We ran r2SCAN on Na substituting for Ca in orthorhombic CaVO3 (Pnma) (1 in 8) (remark: doubtful) and found that its ΔE_sub is 2.5 eV. When Sc on the Pd site in cubic Pd3In (Pm-3m, no. 221) (site fraction 1/24) is calculated with WC (remark: doubtful: it includes the strain energy of another functional's geometry), the ΔE_sub is -2.3 eV. When Al substituting for Zn in BeZn3S4 (P-43m) (1 in 12) is calculated with r2SCAN, the ΔE_sub is 1.7 eV. We ran r2SCAN on Se substituting for Br in Cs2MoBr6 (Fm-3m) (1 in 24) (remark: doubtful: the cells may differ in a second way, such as a distortion that only some of them made, so their differences needn't come from the stated change) and found that its ΔE_sub is 0.9 eV. We ran vdW-DF2 on Sb on the Ti site in trigonal Hf4TiS10 (P-3m1, no. 164) (site fraction 1/4) (remark: doubtful: it includes the strain energy of another functional's geometry) and found that its ΔE_sub is 4.2 eV. We ran rev-vdW-DF2 on As on the In site in φ-AgIn2 (I4/mcm, no. 140) (site fraction 1/16) (remark: doubtful: it includes the strain energy of another functional's geometry) and found that its ΔE_sub is 0.3 eV. We ran HSE06 on C on the N site (next to 2 Ge and 2 Si) in orthorhombic SnGe2Si3N8 (Imm2, no. 44) (site fraction 1/16) (remark: doubtful: it includes the strain energy of another functional's geometry) and found that its ΔE_sub is 3.7 eV. We ran r2SCAN on Al on the Ga site in tetragonal Fe6GaSi (P4/mmm, no. 123) (site fraction 1/4) (remark: doubtful: it includes the strain energy of another functional's geometry) and found that its ΔE_sub is -0.4 eV. We ran mBEEF on Br on the N site in cubic MnN (Fm-3m, no. 225) (site fraction 1/16) (remark: not the ground state; doubtful: it includes the strain energy of another functional's geometry) and found that its ΔE_sub is 4.9 eV. When Al substituting for Ga in Pt2NiGa (P4/mmm) (1 in 8) is calculated with MACE-MPA-0 (machine-learned potential), the ΔE_sub is -1.0 eV. When Ag on the Au site in tetragonal CrPd9Au2 (P4/mmm, no. 123) (site fraction 1/4) is calculated with PBEsol (remark: not the ground state), the ΔE_sub is 0.2 eV. When Sb on the Si site (site 2 of 3) in tetragonal GeSi7 (I-42m, no. 121) (site fraction 1/28) is calculated with r2SCAN, the ΔE_sub is 1.1 eV.